Computed values

Co substituting for Si at the (112)[1-10] symmetric tilt grain boundary in C11b MoSi2, 1.22 solute atoms per nm² | RPBE (remark: not checked against measurements) | segregation energy relative to the equivalent site in bulk MoSi2 (negative if bound), most stable site: -1.25 eV